First-principles data

tetragonal Cr$_{2}$W$_{3}$(110) surface (P4/mmm), 6.4 Å film | r²SCAN+rVV10 | density of states within about 0.2 eV of the Fermi level: 0.891 states/eV per atom
Sr2PdIn2Sn4 (I4/mmm), (101) surface, 17.0 Å film | DFT-PBEsol | density of states within about 0.2 eV of the Fermi level: 0.529 states/eV per atom
Nb2TiMoC4 (I-4m2), (100) surface, 4.4 Å film | DFT-PBEsol (remark: doubtful) | density of states within about 0.2 eV of the Fermi level: 0.368 states/eV per atom
trigonal Y$_{3}$PTe$_{2}$(10$\bar{1}$0) surface (P$\bar{3}$m1), 14.3 Å film | AM05 | density of states within about 0.2 eV of the Fermi level: 0.543 states/eV per atom
rhombohedral Au$_{2}$SbTe(11$\bar{2}$0) surface (R$\bar{3}$m), 8.1 Å film | DFT-PBEsol (remark: doubtful) | density of states within about 0.2 eV of the Fermi level: 0.539 states/eV per atom
monoclinic GaNi$_{4}$Ta(100) surface (C2/m), 6.4 Å film | DFT-PBEsol | density of states within about 0.2 eV of the Fermi level: 0.656 states/eV per atom
cubic SnIrRuMg (F$\bar{4}$3m) | DFT-HSE06 | density of states within about 0.2 eV of the Fermi level: 0.224 states/eV per atom | mean Fermi velocity: 10.96 10⁵ m/s
monoclinic Al$_{3}$GaW$_{3}$Ge$_{2}$(001) surface (C2), 20.0 Å film | optPBE-vdW | density of states within about 0.2 eV of the Fermi level: 0.430 states/eV per atom
CoNi2 (P-3m1) | WC | density of states within about 0.2 eV of the Fermi level: 1.165 states/eV per atom | mean Fermi velocity: 3.140 10⁵ m/s | spin polarisation near the Fermi level: -73.32 % | largest spin moment on one atom: 1.658 μB
tetragonal BiNbZr$_{2}$ (P4/mmm) | AM05 | density of states within about 0.2 eV of the Fermi level: 0.666 states/eV per atom | mean Fermi velocity: 4.064 10⁵ m/s
tetragonal Cu$_{2}$Pt$_{3}$Mo(101) surface (P4/mmm), 8.0 Å film | DFT-r2SCAN | density of states within about 0.2 eV of the Fermi level: 0.678 states/eV per atom
hexagonal AlAgY(10$\bar{1}$0) surface (P$\bar{6}$2m), 6.2 Å film | WC (remark: doubtful) | density of states within about 0.2 eV of the Fermi level: 0.846 states/eV per atom
rhombohedral CuAg$_{3}$ (R$\bar{3}$m) | DFT-r2SCAN | density of states within about 0.2 eV of the Fermi level: 0.263 states/eV per atom
monoclinic Ta$_{2}$TiTe$_{4}$(110) surface (C2/m), 3.5 Å film | optPBE-vdW | density of states within about 0.2 eV of the Fermi level: 1.043 states/eV per atom | spin polarisation near the Fermi level: 45.27 % | largest spin moment on one atom: 1.367 μB
WAl, (001) film, about 12 Å thick ({100} on the underlying cubic axes), with Si for the outermost Al | DFT-r2SCAN | density of states within about 0.2 eV of the Fermi level: 0.384 states/eV per atom
hexagonal Ir(0001) surface (P6$_{3}$/mmc), 15.5 Å film | DFT-r2SCAN | density of states within about 0.2 eV of the Fermi level: 1.219 states/eV per atom